Calculated properties

Task: estimate the transition-state theory on RPBE//r2SCAN+rVV10 result for the reaction GeH2* → GeH* + H* (decomposition of an adsorbed fragment; the group's H moves to a surface Si atom that is two bonds from its site) bridging the two atoms of one dimer (Si and Si) on otherwise uncovered silicon (001) surface with 2×1 periodicity (cell cross-section 2.36 nm² parallel to the surface) (remark: r2SCAN+rVV10 missed its lab check on barriers; the path was followed in a higher electronic state).
Answer: log10 of k in 1/s for the activated step at a temperature of 400 °C 7.9, log10 of k in 1/s for the activated step at a temperature of 600 °C 9.1, log10 of k in 1/s for the activated step at a temperature of 800 °C 9.8 and log10 of k in 1/s for the activated step at a temperature of 1000 °C 10.3